Simulation summary

Compound, Space group, Theory, Remark, ΔH_f [eV per atom]
trigonal Sc4SnTe7, P-3m1, r²SCAN+rVV10, -, -1.2
o-MAX AlMo2TiC2, -, LDA, doubtful: it includes the strain energy of another functional's geometry, -0.5
V4CN3, Cmm2, WC, doubtful: it includes the strain energy of another functional's geometry, -1.2
rhombohedral CdCu2Sr, R-3m, PBEsol, -, -0.1
monoclinic CuFe2Ca3O6, C2/m, LDA, doubtful: it includes the strain energy of another functional's geometry, -2.3
monoclinic Ag2KCs3P2, Pm, SOGGA11, doubtful: it includes the strain energy of another functional's geometry, 0.0
tetragonal Ni2FeMn3, P4/mmm, PBEsol, doubtful: it relaxed to a cell whose proportions differ from the given one's by over 8%, 0.1
hexagonal Al2Ag3Zn3, P-62m, LDA, doubtful: it includes the strain energy of another functional's geometry, 0.1
BaCaAgAuBi2, C2/m, PBEsol, -, -0.7
Mg2AlTaO6, Fm-3m, PBEsol, -, -2.5
Ir4As4Se3S, R3, WC, doubtful: it includes the strain energy of another functional's geometry, -0.6
tetragonal BaCsBr3, I4/mcm, SevenNet-0+D3(BJ) (machine-learned potential), -, -2.3